Calculated properties

| Crystal | Case | Theory | Remark | Result |
|---|---|---|---|---|
| amorphous-phase Ga$_2$O$_3$ | Ga atom (bonded to 4 O; 3.31 Å from the defect) at an O vacancy holding two H (charge +2; as one H on metal and a hydroxyl; the missing O was bonded to 3 Ga; nearest metals Ga at 1.9 Å, Ga at 2.3 Å, Ga at 2.5 Å, Ga at 2.7 Å and Ga at 2.9 Å) | HSE06 on r2SCAN geometries | such values missed their lab check; a learned potential made the glass | quadrupole coupling C_Q of ⁷¹Ga 19.6 MHz |
| a-GaZnO (Ga:Zn = 1:2) | Ga atom (bonded to 4 O; 3.78 Å from the defect) at an O vacancy holding one H (charge +1; as H on metal; the missing O was bonded to 1 Ga and 3 Zn; nearest metals Ga at 1.8 Å, Zn at 2.3 Å, Zn at 2.4 Å, Zn at 2.5 Å and Zn at 3.6 Å) | HSE06 on r2SCAN geometries | such values missed their lab check; a learned potential made the glass | quadrupole coupling C_Q of ⁷¹Ga -17.8 MHz |
| amorphous In-Ga-Zn-O (In:Ga:Zn = 1:4:1) | Ga atom (bonded to 4 O; 3.95 Å from the defect) at interstitial H (charge -1; as H on metal; nearest metals Zn at 1.7 Å, Zn at 1.7 Å, Ga at 2.6 Å, Ga at 3.1 Å and In at 3.3 Å) | LAK on r2SCAN geometries | such values missed their lab check; a learned potential made the glass; usually not the lowest form at this charge | quadrupole coupling C_Q of ⁷¹Ga -19.3 MHz |
| amorphous In-Ga-Zn-O (In:Ga:Zn = 3:2:1) | Ga atom (bonded to 4 O at 1.81 to 1.90 Å), no defects, quench #7 | LAK on r2SCAN geometries | such values missed their lab check; a learned potential made the glass; the sign means little, as η is near 1 | quadrupole coupling C_Q of ⁷¹Ga 13.3 MHz |
| amorphous In-Ga-Zn oxide (In:Ga:Zn = 1:3:6) | Ga atom (with a share of the trapped electrons; neighbours O at 1.88, 1.94, 1.98 and 2.15 Å; nearest metal In at 2.59 Å; 2.0 Å from the defect) at an O vacancy holding one H (charge -1; as H on metal; the missing O was bonded to 1 In, 1 Ga and 2 Zn; nearest metals Zn at 1.9 Å, Zn at 2.0 Å, Ga at 2.0 Å, In at 2.2 Å and Zn at 2.8 Å) | HSE06 on r2SCAN geometries | such values missed their lab check; a learned potential made the glass; it may ionize in a larger cell; metals trap two of the electrons, and in HSE06 such forms are almost never as stable as charge +1 | quadrupole coupling C_Q of ⁷¹Ga -11.5 MHz; field-gradient asymmetry η 0.52 |
| a-GaZnO (Ga:Zn = 2:1) | Ga atom (bonded to 4 O at 1.83 to 1.90 Å), no defects, quench #3 | LAK on r2SCAN geometries | such values missed their lab check; a learned potential made the glass | quadrupole coupling C_Q of ⁷¹Ga -12.3 MHz |
| amorphous In-Ga oxide (In:Ga = 1:5) | Ga atom (bonded to 3 O and 1 H; to 4 O without the defect; 1.71 Å from the defect) at an O vacancy holding two H (charge +2; as one H on metal and a hydroxyl; the missing O was bonded to 3 Ga; nearest metals Ga at 1.9 Å, Ga at 1.9 Å, Ga at 3.1 Å, Ga at 3.8 Å and Ga at 3.9 Å) | DFT-r2SCAN | such values missed their lab check; a learned potential made the glass | quadrupole coupling C_Q of ⁷¹Ga -21.0 MHz; field-gradient asymmetry η 0.62 |
| a-GaZnO (Ga:Zn = 5:1) | Ga atom (bonded to 4 O; 3.44 Å from the defect) at interstitial H (charge -1; as a hydroxyl; nearest metals Zn at 2.2 Å, Ga at 2.6 Å, Ga at 2.7 Å, Ga at 2.8 Å and Ga at 2.9 Å) | HSE06 on r2SCAN geometries | such values missed their lab check; a learned potential made the glass; metals trap two of the electrons; includes a lasting rearrangement of the glass | quadrupole coupling C_Q of ⁷¹Ga 20.5 MHz |
| a-GaZnO (Ga:Zn = 1:1) | Ga atom (with a share of the trapped electrons; neighbours O at 1.87, 1.93 and 2.02 Å; nearest metal Zn at 2.50 Å; 1.72 Å from the defect) at an O vacancy holding one H (charge -1; as H on metal; the missing O was bonded to 2 Ga and 1 Zn; nearest metals Zn at 1.7 Å, Ga at 1.7 Å, Ga at 2.1 Å, Zn at 3.4 Å and Ga at 3.5 Å) | HSE06 on r2SCAN geometries | such values missed their lab check; a learned potential made the glass; metals trap two of the electrons | quadrupole coupling C_Q of ⁷¹Ga -36.4 MHz; field-gradient asymmetry η 0.54 |
| amorphous In-Ga-Zn oxide (In:Ga:Zn = 1:3:2) | Ga atom (bonded to 4 O; 3.11 Å from the defect) at interstitial H (charge +1; as a hydroxyl; nearest metals Ga at 2.3 Å, Ga at 2.4 Å, Zn at 2.5 Å, Zn at 2.9 Å and Ga at 3.1 Å) | DFT-r2SCAN | such values missed their lab check; a learned potential made the glass; includes a lasting rearrangement of the glass | quadrupole coupling C_Q of ⁷¹Ga 11.1 MHz; field-gradient asymmetry η 0.16 |
| amorphous-phase InGaZnO$_4$ | Ga atom (bonded to 4 O; to 5 O without the defect; 3.77 Å from the defect) at an O vacancy with one H 2.7 Å away (charge -1; as H on metal; the missing O was bonded to 1 In and 3 Zn; the metals nearest to the vacant site are In at 1.4 Å, Zn at 2.2 Å, Zn at 2.4 Å, Zn at 3.0 Å and In at 3.2 Å) | LAK on r2SCAN geometries | such values missed their lab check; a learned potential made the glass; metals trap two of the electrons, and in HSE06 such forms are almost never as stable as charge +1; includes a lasting rearrangement of the glass | quadrupole coupling C_Q of ⁷¹Ga 27.8 MHz |
| amorphous In-Ga oxide (In:Ga = 1:1) | Ga atom (bonded to 4 O at 1.81 to 1.90 Å), defect-free, quenched sample 5 | r2SCAN with semicore states | such values missed their lab check; a learned potential made the glass; the sign means little, as η is near 1 | quadrupole coupling C_Q of ⁷¹Ga -14.6 MHz |
| a-InGaO (In:Ga = 2:1) | Ga atom (bonded to 4 O; 3.63 Å from the defect) at an O vacancy (charge 0; the missing O was bonded to 2 In and 2 Ga; nearest metals In at 1.7 Å, Ga at 1.7 Å, In at 2.1 Å, Ga at 2.9 Å and Ga at 3.6 Å) | DFT-r2SCAN | such values missed their lab check; a learned potential made the glass; includes a lasting rearrangement of the glass | quadrupole coupling C_Q of ⁷¹Ga 15.8 MHz; field-gradient asymmetry η 0.86 |
| amorphous In-Ga-Zn-O (In:Ga:Zn = 1:1:2) | Ga atom (bonded to 4 O and 1 H; to 5 O without the defect; 2.02 Å from the defect) at an O vacancy with one H 3.1 Å away (charge -1; as H on metal; the missing O was bonded to 1 In, 1 Ga and 2 Zn; the metals nearest to the vacant site are In at 1.7 Å, In at 2.1 Å, Zn at 2.2 Å, Ga at 2.7 Å and Zn at 3.2 Å) | HSE06 on r2SCAN geometries | such values missed their lab check; a learned potential made the glass; metals trap two of the electrons, and in HSE06 such forms are almost never as stable as charge +1; includes a lasting rearrangement of the glass | quadrupole coupling C_Q of ⁷¹Ga -30.1 MHz |
| amorphous In-Ga-Zn-O (In:Ga:Zn = 2:3:1) | Ga atom (bonded to 4 O at 1.78 to 1.89 Å), no defects, quench #5 | r2SCAN with semicore states | such values missed their lab check; a learned potential made the glass | quadrupole coupling C_Q of ⁷¹Ga -21.3 MHz |
| amorphous In-Ga-Zn-O (In:Ga:Zn = 10:1:1) | Ga atom (with a share of the trapped electrons; neighbours O at 1.84, 1.88 and 1.94 Å; nearest metal In at 2.90 Å; 1.72 Å from the defect) at an O vacancy (charge 0; the missing O was bonded to 3 In and 1 Ga; nearest metals Ga at 1.7 Å, In at 1.9 Å, In at 2.4 Å, In at 2.9 Å and In at 3.5 Å) | DFT-r2SCAN | such values missed their lab check; a learned potential made the glass | quadrupole coupling C_Q of ⁷¹Ga 12.3 MHz; field-gradient asymmetry η 0.43 |
| amorphous In-Ga-Zn-O (In:Ga:Zn = 1:2:1) | Ga atom (bonded to 4 O; 3.23 Å from the defect) at an O vacancy (charge +2; the missing O was bonded to 1 In and 2 Ga; nearest metals Ga at 2.0 Å, In at 2.4 Å, Ga at 3.0 Å, Ga at 3.1 Å and Ga at 3.2 Å) | DFT-r2SCAN | such values missed their lab check; a learned potential made the glass | quadrupole coupling C_Q of ⁷¹Ga 13.2 MHz; field-gradient asymmetry η 0.81 |
| a-GaZnO (Ga:Zn = 1:5) | Ga atom (bonded to 4 O; to 5 O without the defect; 3.08 Å from the defect) at an O vacancy holding one H (charge -1; as H on metal; the missing O was bonded to 1 Ga and 3 Zn; nearest metals Ga at 1.6 Å, Zn at 1.8 Å, Zn at 2.1 Å, Zn at 2.7 Å and Ga at 3.2 Å) | LAK on r2SCAN geometries | such values missed their lab check; a learned potential made the glass; metals trap two of the electrons, and in HSE06 such forms are almost never as stable as charge +1 | quadrupole coupling C_Q of ⁷¹Ga -17.1 MHz |
| a-InGaO (In:Ga = 1:2) | Ga atom (neighbours O at 1.84, 1.95, 1.99 and 2.02 Å; H at 1.71 Å; nearest metal Ga at 2.97 Å; 1.71 Å from the defect) at an O vacancy holding one H (charge +1; as H on metal; the missing O was bonded to 3 In and 1 Ga; nearest metals Ga at 1.9 Å, In at 2.1 Å, In at 2.3 Å, In at 2.7 Å and In at 3.6 Å) | LAK on r2SCAN geometries | such values missed their lab check; a learned potential made the glass | quadrupole coupling C_Q of ⁷¹Ga -7.3 MHz; field-gradient asymmetry η 0.68 |
| amorphous In-Ga-Zn-O (In:Ga:Zn = 3:1:1) | Ga atom (bonded to 5 O at 1.89 to 2.17 Å), no defects, quench #6 | r2SCAN with semicore states | such values missed their lab check; a learned potential made the glass | quadrupole coupling C_Q of ⁷¹Ga 16.2 MHz |